O-precovered Ru(0001) (0.25 ML, hcp sites, 2×2), surface Ru atom (bonded to 9 Ru, and to Br and Ti of the adsorbate; 1.2 Å below the adsorbate-free surface's top heavy atom) beside intact adsorbed TiBr4, surface coverage 0.99 nm⁻²; PBEsol ΔSCF on r2SCAN+rVV10 geometries (remark: its lab check passed, but had no case like this; partly dissociated, with a bond stretched by over 18%; at best metastable, as a reacted form is lower; a bond of the surface opens); Ru 3d5/2 BE (vs. EF, one-point calibration to experiment): 279.79 eV; ΔEB(Ru 3d5/2) relative to the substrate line: -0.20 eV